{"compound": "bare Mo(110)", "system": "reaction [C5H7O2]* + MoCp2H2 → H* + [C5H7O2]MoH(C5H5)2* (MoCp2H2 = bis(cyclopentadienyl)dihydridomolybdenum) at a full inhibitor layer of acetylacetone (enol) (bound by Hacac → C5H7O2* + ½ H2; 3.3 per nm²), less one molecule per cell,, 1.54 nm² cell", "method": "r²SCAN+rVV10", "remark": "not checked against measurements; from a constrained structure, not a true saddle", "apparent activation energy relative to the separated reactants [eV]": 4.39, "activation barrier from the adsorbed state [eV]": 5.22}
{"compound": "amorphous SiO2 with 4.1×10¹⁴ OH/cm²", "system": "reaction Mo(C6H6)2 → Mo(C6H6)* + C6H6, 1.45 nm² cell", "method": "r²SCAN+rVV10", "remark": "this method missed its lab check on barriers; a lower path may exist; a structure isn't fully relaxed; one patch of a glass that a learned potential made; the products lie above the transition state; the slab has a lower form", "apparent activation energy relative to the separated reactants [eV]": 0.62}
{"compound": "amorphous InGaZnO4 with 6.9×10¹⁴ OH/cm²", "system": "reaction O-[C3H9Si]* + HfCl4 → O-HfCl3* + [C3H9Si]Cl at a full inhibitor layer of (dimethylamino)trimethylsilane (bound by SiMe3(NMe2) + H* → SiC3H9* + C2H7N; 3.4 per nm²), less one molecule per cell,, 1.16 nm² cell", "method": "ωB97M-V//r²SCAN+rVV10", "remark": "not checked against measurements; one patch of a glass that a learned potential made; the slab has a lower form", "apparent activation energy relative to the separated reactants [eV]": 0.35, "activation barrier from the adsorbed state [eV]": 0.91, "reaction energy before product desorption, relative to the separated reactants [eV]": -1.18}
{"compound": "a-Si3N4 surface bearing 4.3 NH2 groups and 4.3 NH groups per nm²", "system": "reaction N-H* + HfCp(NMe2)3 → N-Hf(C5H5)(NMe2)2* + HNMe2 (HfCp(NMe2)3 = (cyclopentadienyl)tris(dimethylamido)hafnium) at a full inhibitor layer of butylamine (bound by BuNH2 → C4H11N*; 1.7 per nm²), 1.16 nm² cell", "method": "rev-vdW-DF2//r²SCAN+rVV10", "remark": "not checked against measurements; an unconfirmed saddle; its edge-sharing tetrahedra may be unusually reactive; one patch of a glass that a learned potential made; the slab has a lower form", "apparent activation energy relative to the separated reactants [eV]": 0.27, "activation barrier from the adsorbed state [eV]": 1.22, "inhibitor-induced shift in transition-state energy (inhibited minus uninhibited surface, each at its best site) [eV]": 0.58}
{"compound": "bare Ir(111) slab", "system": "reaction MoOCl4 → MoOCl3* + Cl*, 1.02 nm² cell", "method": "RPBE//r²SCAN+rVV10", "remark": "r2SCAN+rVV10 missed its lab check on barriers; other bonds change too", "apparent activation energy relative to the separated reactants [eV]": -0.55}
{"compound": "amorphous Al2O3 with 7.2×10¹⁴ OH/cm²", "system": "reaction O-[C4H12NSi]* + WF6 → O-WF5* + [C4H12NSi]F at a full inhibitor layer of bis(dimethylamino)dimethylsilane (bound by SiMe2(NMe2)2 + H* → SiC4H12N* + C2H7N; 1.8 per nm²), 1.11 nm² cell", "method": "r²SCAN+rVV10", "remark": "not checked against measurements; an unconfirmed saddle; one patch of a glass that a learned potential made; the slab has a lower form", "apparent activation energy relative to the separated reactants [eV]": 0.78, "activation barrier from the adsorbed state [eV]": 1.16}
{"compound": "bare Ru(0001) slab", "system": "reaction Hf(NMe2)4 → C8H23HfN4* + H* (by C-H scission; Hf(NMe2)4 = tetrakis(dimethylamido)hafnium) at a full inhibitor layer of ethanol (bound by EtOH → C2H5O* + ½ H2; 5.7 per nm²), less one molecule per cell,, 1.57 nm² cell", "method": "rev-vdW-DF2//r²SCAN+rVV10", "remark": "not checked against measurements; an unconfirmed saddle; the inhibitors move aside, over an unknown barrier", "apparent activation energy relative to the separated reactants [eV]": 0.35, "activation barrier from the adsorbed state [eV]": 0.62, "inhibitor-induced shift in transition-state energy (inhibited minus uninhibited surface, each at its best site) [eV]": 3.18}
{"compound": "clean Si(001)-2×1, strained by +3.0% in its plane", "system": "reaction SiH2Cl2(g) → SiH2Cl* + Cl* (dissociative adsorption; the two halves go to facing atoms of two dimer rows) at whichever two nearby dimer atoms give the lowest path (bare Si and bare Si), 2.51 nm² cell", "method": "rev-vdW-DF2//r²SCAN+rVV10", "remark": "r2SCAN+rVV10 missed its lab check on barriers; a bare dimer is flat rather than buckled in some state; a barrierless path may exist; on this stretched face a flat dimer may be lower", "TS energy vs. separated reactants [eV]": -0.37, "reverse activation barrier with an intermediate as starting state [eV]": 1.57}
{"compound": "bare Cu(111) slab", "system": "reaction Hf(NMe2)4 → Hf(NMe2)3* + NMe2* (Hf(NMe2)4 = tetrakis(dimethylamido)hafnium) at a full inhibitor layer of ethanol (bound by EtOH → C2H5O* + ½ H2; 4.7 per nm²), 1.48 nm² cell", "method": "optB88-vdW//r²SCAN+rVV10", "remark": "not checked against measurements; from a constrained structure, not a true saddle; includes a rearrangement of the surface; the inhibitors move aside, over an unknown barrier", "apparent activation energy relative to the separated reactants [eV]": 0.32, "activation barrier from the adsorbed state [eV]": 1.15}
{"compound": "hydroxylated monoclinic ZrO2 (-111) surface with a bridging OH density of 4.5 nm⁻²", "system": "reaction Ru(tmm)(CO)3 → Ru(tmm)(CO)2* + CO (Ru(tmm)(CO)3 = tricarbonyl(trimethylenemethane)ruthenium) at a full inhibitor layer of butylphosphonic acid (bound by BuPO3H2 + OH* → PC4H10O3* + H2O; 4.5 per nm²), less one molecule per cell,, 1.33 nm² cell", "method": "rev-vdW-DF2//r²SCAN+rVV10", "remark": "not checked against measurements; a surface atom is drawn up, over an unknown barrier; from a constrained structure, not a true saddle; the reference layer relaxed to a lower form", "apparent activation energy relative to the separated reactants [eV]": 5.98, "activation barrier from the adsorbed state [eV]": 6.45, "inhibitor-induced shift in transition-state energy (inhibited minus uninhibited surface, each at its best site) [eV]": 5.06}
{"compound": "amorphous HfO2 with 6.7 OH per nm²", "system": "reaction O-H* + HfCp(NMe2)3 → O-Hf(C5H5)(NMe2)2* + HNMe2 (HfCp(NMe2)3 = (cyclopentadienyl)tris(dimethylamido)hafnium) at a full inhibitor layer of methanethiol (bound by MeSH + OH* → CH3S* + H2O; 3.3 per nm²), 1.19 nm² cell", "method": "rev-vdW-DF2//r²SCAN+rVV10", "remark": "not checked against measurements; a spectator ligand has slipped on or left its metal; one patch of a glass that a learned potential made; the top may be a constrained point on the way into the layer", "apparent activation energy relative to the separated reactants [eV]": 0.93, "activation barrier from the adsorbed state [eV]": 1.81, "inhibitor-induced shift in transition-state energy (inhibited minus uninhibited surface, each at its best site) [eV]": 2.33}
{"compound": "hydrogenated silicon nitride glass (SiN:H, H atomic fraction 20%) represented by Si44N62H26", "system": "reaction Si-H + HBr → Si-Br + H2 of one molecule with one Si-H bond, at one 1.48 Å bond picked for a low transition state, with the attacked Si bonded to H at 1.48, N at 1.74, N at 1.75 and N at 1.78 Å, and the leaving H to 1 Si", "method": "PBE0-D3(BJ) on r²SCAN+rVV10 geometries", "remark": "barely checked against measurements; the glass is a bond-switching model; probably about 0.2 eV too low, to judge by coupled cluster on molecules", "reaction barrier measured from the free molecule and the empty glass [eV]": 0.72, "E_act with respect to the molecule's most favorable state next to the bond [eV]": 1.51}
{"compound": "hydrogenated amorphous silicon carbide (SiC:H) with 42% H (modelled as Si40C44H60)", "system": "reaction Si-C + H2O → Si-OH + H-C of one molecule with one Si-C bond, at one 1.91 Å bond picked for a low product, with the attacked Si bonded to 1 H and 3 C, and the leaving C to 1 H and 3 Si at angles of 101°, 103° and 131° to the bond", "method": "r²SCAN+rVV10", "remark": "barely checked against measurements; the glass is a bond-switching model; probably about 0.2 eV too low, to judge by coupled cluster on molecules", "reaction barrier measured from the free molecule and the empty glass [eV]": 1.21, "E_act with respect to the molecule's most favorable state next to the bond [eV]": 1.42}
{"compound": "bare W(110) slab", "system": "reaction Ru(tmm)(CO)3 → C7H5O3Ru* + H* (by C-H scission; Ru(tmm)(CO)3 = tricarbonyl(trimethylenemethane)ruthenium) at a full inhibitor layer of butylphosphonic acid (bound by BuPO3H2 → PC4H10O3* + ½ H2; 5.4 per nm²), less one molecule per cell,, 1.48 nm² cell", "method": "optB88-vdW//r²SCAN+rVV10", "remark": "not checked against measurements; an unconfirmed saddle; the reference layer relaxed to a lower form", "apparent activation energy relative to the separated reactants [eV]": 1.52, "activation barrier from the adsorbed state [eV]": 2.11, "inhibitor-induced shift in transition-state energy (inhibited minus uninhibited surface, each at its best site) [eV]": 6.10}
{"compound": "amorphous Ta2O5 with 4.7×10¹⁴ OH/cm²", "system": "reaction O-H* + MoO2Cl2 → O-MoO2Cl* + HCl at a full inhibitor layer of trimethoxy(propyl)silane (bound by Si(nPr)(OMe)3 + H* → SiC5H13O2* + CH4O; 1.6 per nm²), less one molecule per cell,, 1.27 nm² cell", "method": "HSE06-D3(BJ)//r²SCAN+rVV10", "remark": "not checked against measurements; an unconfirmed saddle; one patch of a glass that a learned potential made; the slab has a lower form", "apparent activation energy relative to the separated reactants [eV]": -0.56, "activation barrier from the adsorbed state [eV]": 0.76, "inhibitor-induced shift in transition-state energy (inhibited minus uninhibited surface, each at its best site) [eV]": 0.82}
{"compound": "Si28B24N54C8H10 model of amorphous SiBCN with 8 at.% hydrogen", "system": "reaction B-C + HF → B-F + H-C of one molecule with one B-C bond, at one 1.55 Å bond picked for a low transition state, with the attacked B bonded to 2 N and 1 C, and the leaving C to 3 B and 1 Si at angles of 93°, 99° and 105° to the bond", "method": "rev-vdW-DF2 on r²SCAN+rVV10 geometries", "remark": "barely checked against measurements; the glass is a bond-switching model; this glass's gap and easiest reactions may be those of defects; probably about 0.2 eV too low, to judge by coupled cluster on molecules", "reaction barrier measured from the free molecule and the empty glass [eV]": 1.06, "E_act with respect to the molecule's most favorable state next to the bond [eV]": 1.86}
{"compound": "vitreous Ga2O3", "system": "reaction Ga-O + H2O → Ga-OH + H-O of one molecule with one Ga-O bond, at one 1.82 Å bond picked as typical, with the attacked Ga bonded to 4 O, and the leaving O to 3 Ga at angles of 119° and 133° to the bond", "method": "r²SCAN+rVV10", "remark": "barely checked against measurements; a learned potential made the glass; other bonds change too; probably about 0.2 eV too low, to judge by coupled cluster on molecules; the search is unsure in glasses with a metal; the attacked bond doesn't fully break", "reaction barrier measured from the free molecule and the empty glass [eV]": 1.08, "E_act with respect to the molecule's most favorable state next to the bond [eV]": 1.95}
{"compound": "bare TiN(100)", "system": "reaction Mo(NtBu)2(NMe2)2 → Mo(NtBu)2(NMe2)* + NMe2* (Mo(NtBu)2(NMe2)2 = bis(tert-butylimido)bis(dimethylamido)molybdenum) at a full inhibitor layer of acetic acid (bound by AcOH → C2H3O2* + ½ H2; 5.6 per nm²), 1.78 nm² cell", "method": "optB88-vdW//r²SCAN+rVV10", "remark": "not checked against measurements; a higher saddle may lie on the way; a surface atom is drawn up, over an unknown barrier; from a constrained structure, not a true saddle; the inhibitors move aside, over an unknown barrier", "apparent activation energy relative to the separated reactants [eV]": 2.70, "inhibitor-induced shift in transition-state energy (inhibited minus uninhibited surface, each at its best site) [eV]": 5.32}
{"compound": "SiOₓ glass (x = 1.5, simulated as Si44O66)", "system": "reaction Si-Si + NH3 → Si-NH2 + H-Si of one molecule with one Si-Si bond, at one 2.42 Å bond picked for a low transition state, with the attacked Si bonded to 2 O and 2 Si, and the leaving Si to 2 O and 2 Si at angles of 101°, 105° and 125° to the bond", "method": "r²SCAN+rVV10", "remark": "barely checked against measurements; the glass is a bond-switching model; probably about 0.2 eV too low, to judge by coupled cluster on molecules; the search may have missed a lower form", "reaction barrier measured from the free molecule and the empty glass [eV]": 1.78}
{"compound": "vitreous MgSiO3", "system": "reaction Si-O + H2O → Si-OH + H-O of one molecule with one Si-O bond, mean over 3 typical bonds", "method": "r²SCAN on r²SCAN+rVV10 geometries", "remark": "barely checked against measurements; a learned potential made the glass; probably about 0.2 eV too low, to judge by coupled cluster on molecules; the search is unsure in glasses with a metal; at some sites the attacked bond doesn't fully break", "reaction barrier measured from the free molecule and the empty glass [eV]": 1.50}
{"compound": "bare Pt(111)", "system": "reaction Ru(tmm)(CO)3 → C7H5O3Ru* + H* (by C-H scission; Ru(tmm)(CO)3 = tricarbonyl(trimethylenemethane)ruthenium), 1.07 nm² cell", "method": "rev-vdW-DF2//r²SCAN+rVV10", "remark": "r2SCAN+rVV10 missed its lab check on barriers; its electronic state is in doubt", "apparent activation energy relative to the separated reactants [eV]": -2.33}